Calculated properties

strontium titanium tantalum oxide (Sr2TiTaO6) [#123], applied [110]–[001] shear of +0.75%; vdW-DF-C09; density of states N(E) averaged over approximately EF ± 0.2 eV 0.197 states/eV per atom; energy relative to the unstrained structure 0.191 meV atom⁻¹; shear stress τ 0.650 GPa
barium lead phosphide (BaPbP) [#187]; DFT (PBEsol); density of states N(E) averaged over approximately EF ± 0.2 eV 0.379 states/eV per atom; mean carrier speed at the Fermi energy 6.074 10⁵ m/s; Hill shear modulus 9.37 GPa; Hill Young's modulus EH 26.09 GPa; elastic stiffness constant C11 68.65 GPa; elastic stiffness constant C12 64.20 GPa